Simulation summary

Q: What does vdW-DF-cx give for a 2D sheet of InBi$_2$SbS$_6$ [Cm, No. 8] (2-layer) (remark: doubtful)?
A: The ionization energy is 6.32 eV.

Q: What does PBEsol give for the (11-20) surface of AlInCTe [R3m, No. 160] (7.2 Å thick film)?
A: The ionization energy is 4.65 eV.

Q: What does PBE give for the (11-20) surface of 4H-zinc sulfide [P6$_3$mc, No. 186] (3.8 Å thick film)?
A: The ionization energy is 6.21 eV.
In the lab, ZnS (phase not stated) shows an ionisation energy of 7.5 eV.

Q: What does PBE give for the (001) surface of Ge [P43212] (5.4 Å film, hydrogen-capped)?
A: The ionization energy is 5.22 eV.

Task: estimate the r²SCAN+rVV10 result for the (100) surface of chromium tantalate (CrTaO$_4$) [Pmn2$_1$, No. 31] (9.1 Å thick film).
Answer: ionization energy 5.52 eV

Task: estimate the PBEsol result for the (10-10) surface of FeMg$_2$SrH$_8$ [P-3m1, No. 164] (11.7 Å thick film) (remark: doubtful).
Answer: ionization energy 3.89 eV

Task: estimate the HSE06 result for a 2D sheet of tungsten trisulfide (WS$_3$) [P4/ncc, No. 130] (1 layer thick).
Answer: ionization energy 6.19 eV

Q: What does revPBE give for the (11-20) surface of TiSiC$_2$ [P3m1, No. 156] (8.0 Å thick film)?
A: The ionization energy is 4.27 eV.

Q: What does PBE give for the (001) surface of zirconium germanate (ZrGeO$_4$) [I4$_1$/a, No. 88] (5.3 Å thick film)?
A: The ionization energy is 7.36 eV.

Task: estimate the HSEsol result for the (100) surface of CrCS [Pmn2$_1$, No. 31] (4.3 Å thick film) (remark: doubtful: this k-mesh is coarse for a metal).
Answer: ionization energy 5.17 eV

Task: estimate the PBEsol result for the (11-20) surface of Ga2NAs [R3m] (5.4 Å film).
Answer: ionization energy 4.94 eV

Q: What does LDA give for the (100) surface of ordered CdS$_{0.5}$Se$_{0.5}$ [P4/nmm, No. 129] (4.0 Å thick film)?
A: The ionization energy is 5.41 eV.